formula, space group, system, theory, remark, result
CaHgGeSb2, P-6m2, "Sc incorporated on the Ca sublattice (Sc_Ca), 12.5% Sc doping", r2SCAN, "doubtful: the cells may differ in a second way, such as a distortion that only some of them made, so their differences needn't come from the stated change", mean distance from the doped site to its 12 nearest neighbours 3.492 Å
cesium cadmium fluoride, R-3m, "Ca incorporated on the Cs sublattice (Ca_Cs), biaxially strained by +3% in the ordered crystal's own (111) plane, 1 out of 8", PBE, -, mean distance from the doped site to its 12 nearest neighbours 2.998 Å; change in volume per atom -1.569 %